Calculated properties

RuCuZn2 intermetallic (space group #225); r²SCAN; a-axis lattice constant: 5.917 Å; ρ: 9.470 g/cc; nearest-neighbor distance averaged over all atoms: 2.562 Å
Mo2VSe6 (molybdenum vanadium selenide) (space group #12); rev-vdW-DF2; a-axis lattice constant: 16.26 Å; lattice parameter b: 3.293 Å; cell length c: 7.525 Å; ρ: 6.373 g/cc; nearest-neighbor distance averaged over all atoms: 2.495 Å; lattice parameter β (conventional cell): 112.1 °